Calculated properties

| Compound | Space group | System | Theory | Result |
|---|---|---|---|---|
| tetragonal Sr3Ir8Ge7Si (001) | P4mm | - | the study of adsorption in BEEF-vdW (on RPBE's structures) | standard deviation of the hydrogen adsorption energy over the BEEF-vdW ensemble 0.15 eV; standard deviation σ_BEEF of the binding energy of adsorbed CO 0.09 eV; BEEF-vdW ensemble uncertainty in the adsorption energy difference between H and CO 0.09 eV |
| Ni3ReTe8 | P-3m1 | (0001) surface, slab: large | the study of adsorption in BEEF-vdW (on RPBE's structures) | standard deviation of the hydrogen adsorption energy over the BEEF-vdW ensemble 0.17 eV; standard deviation of the sulfur adsorption energy over the BEEF-vdW ensemble 0.25 eV; BEEF-vdW ensemble uncertainty in the adsorption energy difference between H and S 0.11 eV |
| Pt12Si5 | P4/n | (100) surface | the study of adsorption in BEEF-vdW (on RPBE's structures) | standard deviation of the hydrogen adsorption energy over the BEEF-vdW ensemble 0.09 eV; standard deviation σ_BEEF of the binding energy of adsorbed CO 0.18 eV; BEEF-vdW ensemble uncertainty in the adsorption energy difference between H and CO 0.11 eV |
| BaNb7O9 | P4/mmm | (001) surface | the study of adsorption in BEEF-vdW (on RPBE's structures) | standard deviation of the hydrogen adsorption energy over the BEEF-vdW ensemble 0.17 eV; standard deviation σ_BEEF of the binding energy of adsorbed OH 0.29 eV; BEEF-vdW ensemble uncertainty in the adsorption energy difference between H and OH 0.28 eV |
| tetragonal Sc10Zr5Ru10Ag9Si (001) | I4 | slab: large | the study of adsorption in BEEF-vdW (on RPBE's structures) | standard deviation of the hydrogen adsorption energy over the BEEF-vdW ensemble 0.09 eV; standard deviation σ_BEEF of the binding energy of adsorbed CO 0.16 eV; BEEF-vdW ensemble uncertainty in the adsorption energy difference between H and CO 0.10 eV |
| monoclinic Hf6C5H (131) | C2/m | - | the study of adsorption in BEEF-vdW (on RPBE's structures) | standard deviation of the hydrogen adsorption energy over the BEEF-vdW ensemble 0.14 eV; standard deviation of the sulfur adsorption energy over the BEEF-vdW ensemble 0.27 eV; BEEF-vdW ensemble uncertainty in the adsorption energy difference between H and S 0.17 eV |
| tetragonal ordered HfGe0.5Si0.5As (001) | P-4m2 | slab: large | the study of adsorption in BEEF-vdW (on RPBE's structures) | standard deviation of the hydrogen adsorption energy over the BEEF-vdW ensemble 0.08 eV |
| TiWAs4 | C2/m | (001) surface, slab: large | the study of adsorption in BEEF-vdW (on RPBE's structures) | standard deviation of the hydrogen adsorption energy over the BEEF-vdW ensemble 0.09 eV; standard deviation σ_BEEF of the binding energy of adsorbed CO 0.12 eV; BEEF-vdW ensemble uncertainty in the adsorption energy difference between H and CO 0.13 eV |
| tetragonal Mn4Al4Ge (001) | P4/nmm | slab: large | the study of adsorption in BEEF-vdW (on RPBE's structures) | standard deviation of the hydrogen adsorption energy over the BEEF-vdW ensemble 0.11 eV; standard deviation of the sulfur adsorption energy over the BEEF-vdW ensemble 0.15 eV; BEEF-vdW ensemble uncertainty in the adsorption energy difference between H and S 0.15 eV |
| tetragonal TiCuSi (112) | I4/mmm | slab: large | the study of adsorption in BEEF-vdW (on RPBE's structures) | standard deviation of the hydrogen adsorption energy over the BEEF-vdW ensemble 0.08 eV |
| tetragonal LaPt2B2C (112) | I4/mmm | - | the study of adsorption in BEEF-vdW (on RPBE's structures) | standard deviation of the hydrogen adsorption energy over the BEEF-vdW ensemble 0.11 eV; standard deviation σ_BEEF of the binding energy of adsorbed CH3 0.17 eV; BEEF-vdW ensemble uncertainty in the adsorption energy difference between H and CH3 0.24 eV |
| ScAu2Ga | Cmcm | (010) surface, slab: large | the study of adsorption in BEEF-vdW (on RPBE's structures) | standard deviation of the hydrogen adsorption energy over the BEEF-vdW ensemble 0.07 eV; standard deviation of the sulfur adsorption energy over the BEEF-vdW ensemble 0.13 eV; BEEF-vdW ensemble uncertainty in the adsorption energy difference between H and S 0.11 eV |